First-principles data

Crystal; Symmetry; Case; Theory; Remark; Surface energy per unit area [J/m^2]
SrPtGa; P-6m2; (11-20) surface, t_film = 4.3 Å; HSE06; doubtful: it includes the strain energy of another functional's geometry; 0.74